Crystal & Case & Method & Remark & avg. bond length (stretching bonds) [Å] & Longitudinal interatomic force constant (Cartesian IFC) of the bond [eV/Å²] & Contribution of the assigned motion to the band [%] \\
\hline
hydroxylated (101) face of α-cristobalite SiO₂ with 4.9 OH nm⁻² present as single silanols & band of the Si-C stretch of CH2 bonded to C and Si (mixed with the symmetric Si-O stretch of O bonded to two Si; skeletal bend at Si bonded to C, two Cl and O; one mode per cell) at the reacting site after the step O-H* + Si(nPr)Cl3 → O-Si(nPr)Cl2* + HCl, cell area 1.6 nm² & r²SCAN+rVV10 & the product may have lower forms & 1.841 & 15.8 & 40 \\